First-principles data

Calculations on copper interstitial at the 30° Shockley partial in germanium (Fd-3m) (Burgers vector 1/6⟨112⟩, line along ⟨110⟩, glide plane (111), core structure: glide set, with its core atoms paired along the line, one defect per 16.1 Å of line) with dielectric-dependent r2SCAN hybrid on r2SCAN geometries (remark: the same calculation in r2SCAN missed its lab check in Si; an electronic state is unsure) yield an Eb to the dislocation (Eb > 0 attractive), EF at midgap, q_core = -1, q_bulk = +1 of 0.55 eV.
Calculations on H_i at the pure screw dislocation, b = (1/2)⟨111⟩, in wolfram (Im-3m) (Burgers vector 1/2⟨111⟩, line along ⟨111⟩, one defect per 8.2 Å of line) with r2SCAN on PBEsol geometries (remark: this method missed its lab check) yield a segregation energy to the dislocation, sign chosen so that positive means attraction of 0.46 eV.
With r2SCAN, we obtain for interstitial B at the perfect 60° dislocation in elemental silicon (Fd-3m) (Burgers vector 1/2⟨110⟩, line along ⟨110⟩, glide plane (111), core structure: glide set, with a 5/7 ring and its core atoms paired along the line, one defect per 15.4 Å of line) (remark: this method missed its lab check; the clean dislocation would itself be charged) an Eb to the dislocation (Eb > 0 attractive), EF at midgap, q_core = -1, q_bulk = +1 of 2.30 eV.
Calculations on N substituting for C at the Si core of the Lomer edge dislocation in carborundum (F-43m) (Burgers vector 1/2⟨110⟩, line along ⟨110⟩, glide plane (001), core structure: 5/7 ring, one defect per 12.3 Å of line) with r2SCAN (remark: this method missed its lab check in Si; the crystal between the cell's cores is strongly sheared) yield a defect–dislocation interaction energy at defect charge q = +1, with attraction counted as positive of 0.62 eV.